Calculated properties

We ran HSE06@PBE on a two-dimensional (2D) nanosheet of Bi3SbSe6 (remark: doubtful) and found that its IP is 5.97 eV.
We ran DFT-LDA on a sheet of 2H-WTe2 (space group P63/mmc) (2 layers) and found that its IP is 4.75 eV.
When a (010)-oriented surface of AlBN2 (space group Cm) (6.8 Å thick layer) is calculated with HSE06@PBE, the IP is 5.45 eV.
We ran optB86b-vdW on a slab cut parallel to the (111) plane of argentous oxide (Ag2O) (around 8 Å in thickness) and found that its IP is 5.22 eV.